First-principles data

Calculations on iron substituting for carbon in 3C-silicon carbide (neutral, Fe relaxed off the site, like an interstitial beside a vacancy, 1e20 defects/cm³, 300 K, relaxation-time approximation) with PBEsol (partly with r2SCAN force constants) + T-matrix and Boltzmann transport (remark: the same calculation in r2SCAN missed its lab check; may not be converged in the phonon mesh; from a small supercell, whose images affect the defect strongly; rough, as a distortion around the defect is nearly unstable) yield a frequency up to which the spectral thermal conductivity integrates to 50% of κ_lat of 3.8 THz and a phonon MFP at 50% thermal conductivity accumulation of 330 nm.
With HSE06 (partly with r2SCAN force constants) + T-matrix and Boltzmann transport, we obtain for the fluorine interstitial in magnesia (MgO) (charge -1, no free-carrier scattering, 1e20 defects/cm³, 300 K, relaxation-time approximation) (remark: the same calculation in r2SCAN missed its lab check on dopants that give free carriers; the defect's scattering is probably a little low; may not be converged in the phonon mesh) a frequency up to which the spectral thermal conductivity integrates to 50% of κ_lat of 6.7 THz and a phonon MFP at 50% thermal conductivity accumulation of 25 nm.
With r2SCAN + T-matrix and Boltzmann transport, we obtain for ruthenium substituting for germanium in zincblende GeSi (ordered model, neutral, 1e20 defects/cm³, 300 K, relaxation-time approximation) (remark: this method missed its lab check; the real, disordered material conducts heat much less well) a frequency up to which the spectral thermal conductivity integrates to 50% of κ_lat of 1.8 THz and a phonon MFP at 50% thermal conductivity accumulation of 930 nm.
With HSE06 (partly with r2SCAN force constants) + T-matrix and Boltzmann transport, we obtain for Ce on Al's site in alpha-Al2O3 (R-3c) (charge +1, no free-carrier scattering, 1e20 defects/cm³, 300 K, relaxation-time approximation) (remark: the same calculation in r2SCAN missed its lab check on dopants that give free carriers; the defect's scattering is probably a little low; may not be converged in the phonon mesh) a frequency up to which the spectral thermal conductivity integrates to 50% of κ_lat of 5.2 THz and a phonon MFP at 50% thermal conductivity accumulation of 29 nm.
Calculations on a substitutional molybdenum atom in cubic carbon (C) (Fd-3m, #227) (neutral, 2 unpaired electrons, 1e20 defects/cm³, 300 K, relaxation-time approximation) with r2SCAN + T-matrix and Boltzmann transport (remark: this method missed its lab check; leaves out scattering by the defect's spin or reorientation) yield a frequency up to which the spectral thermal conductivity integrates to 50% of κ_lat of 11 THz and a phonon MFP at 50% thermal conductivity accumulation of 150 nm.
With HSE06 (partly with r2SCAN force constants) + T-matrix and Boltzmann transport, we obtain for strontium substituting for aluminum in aluminum nitride (AlN) (charge -1, no free-carrier scattering, 1e20 defects/cm³, 300 K, relaxation-time approximation) (remark: the same calculation in r2SCAN missed its lab check on dopants that give free carriers; the defect's scattering is probably a little low) a frequency up to which the spectral thermal conductivity integrates to 50% of κ_lat of 6.0 THz and a phonon MFP at 50% thermal conductivity accumulation of 60 nm.
Calculations on the iron interstitial in rhombohedral indium gallium zinc oxide (ZnInGaO4) (R3m, #160) (ordered model, charge +3, 5 unpaired electrons, no free-carrier scattering, 1e20 defects/cm³, 300 K, relaxation-time approximation) with r2SCAN + T-matrix and Boltzmann transport (remark: this method missed its lab check on dopants that give free carriers; the defect's scattering is probably a little low; leaves out scattering by the defect's spin or reorientation; the real, disordered material conducts heat much less well) yield a frequency up to which the spectral thermal conductivity integrates to 50% of κ_lat of 1.2 THz and a phonon MFP at 50% thermal conductivity accumulation of 350 nm.